La1 Mg4 Zn2 (P4_2/mnm) | r2SCAN meta-GGA | ⟨V_Bader⟩(La) 26.8 Å3 | ⟨V_Bader⟩(Mg) 10.7 Å3 | ⟨V_Bader⟩(Zn) 43.5 Å3
CaWO4 (calcium tungsten oxide) (I4_1/a) | r2SCAN meta-GGA | shear modulus μ 38.4 GPa | E 100 GPa | Poisson ratio (ν) 0.30 | crystal density 6.14 g cm⁻³ | modulus of hydrostatic compression 84.2 GPa | elastic anisotropy index Aᵁ 0.57; vs measured: shear modulus 37.4 GPa (scheelite, single crystal, 298 K, isotropic average), Young's modulus 96 GPa, Poisson's ratio 0.31 (tetragonal, 293 K, Hill average of single-crystal elastic constants), density 6.1 g/cm³ (scheelite, single crystal), bulk modulus 76.5 GPa (scheelite, single crystal, 298 K, adiabatic)
Ca1 Ir1 Zn3 (P4/nmm) | r2SCAN meta-GGA | electric field gradient (EFG) Vzz at calcium nuclei 2.90 ×10²¹ V/m² | Ca-site field-gradient asymmetry parameter 0.00 | magnitude of e²qQ/h at the Ca site 2.86 MHz | highest NQR transition frequency for Ca 0.613 MHz
SrTiO3 (P21/m) | r2SCAN meta-GGA | magnitude of e²qQ/h at the Ti site 24.2 MHz | highest NQR transition frequency for Ti 4.85 MHz